First-principles data

vdW-DF-cx run on Rb2Te (#194) finished: theoretical smallest direct gap = 1.723 eV
rigid-ion Morse (force field) run on TiMg2GeO6 (#146), +0.8% biaxial strain in the (0001) plane finished: E(ε) − E(0) = 1.753 meV atom⁻¹, average in-plane stress (σ_xx + σ_yy)/2 (tensile > 0) = 3.392 GPa
PBE+D3(BJ) run on SnCuSrO4 (#107), on the lattice of CaCuSnO4 (remark: doubtful) finished: density of states within about 0.2 eV of the Fermi energy = 0.122 states/eV per atom
GGA-PBE run on TiRuIr2O8 (Pmmm) (remark: without LO-TO splitting) finished: top zone-centre optical mode = 738 cm^-1
MS2 run on GaAl2InPAs3 (#6), +0.5% biaxial strain in the (001) plane (remark: doubtful) finished: CBM effective mass = 0.18 m₀
GGA-PBE run on AlInO3 (#161) finished: isotropic shear modulus μ (Hill approximation) = 94.38 GPa, Young's modulus (Voigt–Reuss–Hill average) = 238.4 GPa, elastic stiffness coefficient c11 = 351.5 GPa, elastic stiffness coefficient c12 = 142.9 GPa, elastic stiffness coefficient c13 = 81.35 GPa
PET-OMAD-S (machine-learned potential) run on Hg2MgTe3 (#119), -2.4% uniaxial strain along [110] finished: mean atomic volume = 34.1 A^3/atom
r2SCAN+D3(BJ) run on zircon-type BTaO4 finished: lowest ω_opt(Γ) (< 0 if imaginary) = 157.4 cm^-1, mean electronic dielectric constant ε_∞ = 4.775, n_∞ (orientational average) = 2.185, signed birefringence (n_ε − n_ω) = 0.003
GGA-PBE run on GaCd2CuS4 (#121), -3.6% biaxial strain in the (100) plane, other dimensions held finished: mean nearest-neighbor separation = 2.336 Å, maximum first-shell bond length around sulfur = 2.491 Å
GGA-PBE run on NbTaLi2O6 (#5), -3% biaxial strain in the (001) plane finished: direction-averaged hole mass m_h (harmonic mean) = 1.512 m₀, E(ε) − E(0) = 18.71 meV atom⁻¹, average in-plane stress (σ_xx + σ_yy)/2 (tensile > 0) = -8.049 GPa
GGA-PBE run on Sn2GePb (Pmm2), +1.2% shear strain between [010] and [001] finished: theoretical energy gap = 0.00 eV
GGA-PBEsol run on In2GeSiO7 (#8) (remark: doubtful) finished: direction-averaged hole mass m_h (harmonic mean) = 2.304 m₀